Simulation summary

Task: estimate the r²SCAN result for La₂TiO₅ (Pnma, orthorhombic).
Answer: ε_elec from r2SCAN 4.24

Task: estimate the r²SCAN result for the (10-10) TlFe₂Cl₆ surface (P-31m, trigonal).
Answer: E_surf 0.09 J m⁻²

Q: What does Boltzmann equation in r2SCAN give for MnZr₂Se₄ (C2/m, monoclinic) (remark: without scattering by electrons or spins; metallic, and in good metals electrons carry most of the heat; the lattice part leaves out scattering by electrons, so may be too high)?
A: The ratio of maximum to minimum directional lattice thermal conductivity at 300 K from the Boltzmann transport equation with the r2SCAN functional is 1.59, the lowest directional κL at 300 K (r2SCAN, phonon BTE) is 2.25 W/m-K and the average κL (r2SCAN, 300 K) is 2.76 W/m-K.

Task: estimate the r²SCAN result for Ti₃Ru (Immm, orthorhombic).
Answer: vF (rms) 3.00 10⁵ m/s, unscreened plasma frequency along a 4.48 eV, ħω_p,b 3.71 eV and Drude plasma frequency for E ∥ c 3.56 eV

Q: What does HSE06 give for Rb2PtC2 (P-3m1)?
A: The calculated minimum direct band gap is 1.79 eV.

Task: estimate the r2SCAN's bands fitted to HSE06's (with spin-orbit coupling) result for CoSbS (cobalt antimony sulfide) (P2₁3, cubic).
Answer: electronic band gap used (HSE06 hybrid functional, spin-orbit effects included) 1.32 eV

Q: What does r²SCAN give for YRh₂Si (Fm-3m, cubic)?
A: The largest local moment is 0.36 μ_B, the magnetization is 0.14 T, the unsigned degree of spin polarisation at EF is 31 % and the ferromagnetic stabilization energy relative to the lowest competing magnetic order is 12 meV per magnetic atom.

Q: What does isotropic Eliashberg theory in r2SCAN give for Tm₃Os (Pnma, orthorhombic)?
A: The isotropic Migdal–Eliashberg critical temperature is 0.2 K.

Q: What does r²SCAN give for Ni3Sn-type lanthanum trialuminide (P6₃/mmc, hexagonal)?
A: The D_calc is 4.07 g/cm3, the energy above the convex hull of competing phases is -29 meV atom⁻¹, the cohesion energy is 4.16 eV atom⁻¹ and the density of states at the Fermi level is 0.34 per eV per atom.
Measurements on LaAl3 (P63/mmc) find a density of 4.12 g/cm³ (X-ray density).

Task: estimate the Ziman's formula (on r2SCAN's electron-phonon coupling, with PBEsol's spin-orbit correction) result for TaGe2 (P6222).
Answer: d ln ρe-ph/dT at T = 300 K (r2SCAN, SOC-corrected where applicable) 0.361 % per K

Q: What does r2SCAN+rVV10 give for MgCdZn₂Te₄ (I-4, tetragonal)?
A: The incompressibility is 46 GPa.

Task: estimate the phonons alone in r2SCAN, at 300 K result for NiZnAl₄ (I4₁/amd, tetragonal).
Answer: electron mean free path λ (300 K) 17.3 nm and ρph(300 K) 6.46 μΩ cm

Task: estimate the HSE06 result for SrCaYBiO₆ (P-1, triclinic).
Answer: calculated minimum direct band gap 4.00 eV

Q: What does r²SCAN give for GdPd₂O₄ (I4₁/a, tetragonal)?
A: The cell volume per atom is 12.1 Å^3/atom.

Q: What does r2SCAN+rVV10 give for the (110) Ti₂ReHg surface (Fm-3m, cubic)?
A: The E_surf is 2.16 J m⁻².

Task: estimate the r2SCAN+rVV10 result for KLiS (P6₃/mmc, hexagonal).
Answer: shear modulus 23 GPa and Young's modulus of elasticity 55 GPa